PBEsol gives Ag6AsPS6 [R3, rhombohedral] (uniaxial strain ε = +1.2% along [0001]) an effective mass of electrons of 0.45 m_0. r2SCAN gives Ba2O9SrTi3 [Cmmm, orthorhombic] (uniaxial strain ε = +1.6% along [100]) (remark: doubtful: the result may have an error that comes from the set-up or the analysis) an effective mass of electrons of 0.64 m_0. PBE gives InN4Sc2Y [Cccm, orthorhombic] an effective mass of electrons of 0.29 m_0. revPBE gives O3PbZr [Pm-3m, cubic] an effective mass of electrons of 0.27 m_0.